According to DD-PBE0 on HSE06 geometries, the Ta_Hf–Y_Hf pair in ferroelectric orthorhombic hafnia (charge +1, spin 1/2, about C1 symmetry, nucleus: Hf with 7 O at 2.03 to 2.28 Å, 4.53 Å from the atom with the most spin) (remark: the electron may be partly the host's own) has an atomic spin population (Voronoi partitioning) of 0.001 electrons.